First-principles data

According to PBEsol, CoZnO2 (space group P3m1) (-3% biaxial strain in the (0001) plane) (remark: not the ground state; doubtful: the average over energy may be far from the value at the Fermi level itself, and can even change the other way) has a DOS near EF (about ±0.2 eV) of 0.578 states/eV per atom. At the WC level, NaTlZn2F6 (space group Pmm2) (at 5 GPa) (remark: doubtful) shows a direction-averaged hole mass mh (harmonic mean) of 1.390 m₀. According to PBEsol, Si8C3Ge5 (space group Cm) (+1.2% biaxial strain in the (001) plane) has a DOS near EF (about ±0.4 eV) of 0.141 states/eV per atom and a half-trace of the in-plane stress tensor (compression negative) of 1.275 GPa. At the PBE level, NbWS2Se2 (space group P3m1) shows a calculated energy gap of 0.0 eV. At the PBEsol level, SiGe (space group P3m1) (+2% uniaxial strain along [0001]) shows an avg. transverse strain εT of -0.323 %. At the PBEsol level, yttrium monoaluminate (space group R-3c) shows a length of lattice vector a of 5.257 Å, a unit-cell edge length c of 12.60 Å, a ρ of 5.417 g/cm^3 and an average nearest-neighbor distance of 1.956 Å. In the lab, YAlO3 (perovskite, Pnma) shows a density of 5.37 g/cm³ (single crystal). According to PBE+D3(BJ), lithium chloride (space group P63mc) (at 2 GPa) has a calculated Eg^dir of 6.076 eV. Experiment gives LiCl (NaCl structure, Fm-3m) at ambient pressure a band gap of 9.3 eV. According to rev-vdW-DF2, WMoO6 (space group Pmn21) (-1% biaxial strain in the (010) plane) has a direction-averaged hole mass mh (harmonic mean) of 1.820 m₀, a total energy per atom referenced to zero strain of 2.554 meV atom⁻¹ and a half-trace of the in-plane stress tensor (compression negative) of -3.171 GPa. At the PBEsol0 level, rutile-type zinc difluoride (+0.75% shear strain between [001] and [100]) shows a calculated Eg^dir of 6.698 eV. In experiments on unstrained ZnF2 (P42/mnm), the band gap is 7.0 eV. According to SevenNet-0 (machine-learned potential), MoFeCo2P2 (space group P-62m) (+3% uniaxial strain along [0001], other dimensions held) has a total energy per atom referenced to zero strain of 6.760 meV atom⁻¹ and a uniaxial tensile stress (negative in compression) of 6.137 GPa. At the WC level, Ti2TaMoSi4 (space group Pmm2) shows a DOS near EF (about ±0.2 eV) of 0.460 states/eV per atom. At the PET-MAD-S 1.6 (machine-learned potential) level, Zn2GeGa5 (space group P3m1) shows a lowest optical phonon frequency at Γ (imaginary shown as negative) of 21.86 cm-1.